DFT results

C12H12Br2N8 (space group C2/c) / r2SCAN+rVV10 / mean atomic volume 10.9 Å³/atom
Sn3AgHf5 (space group P63/mcm) / r²SCAN / mean atomic volume 21.0 Å³/atom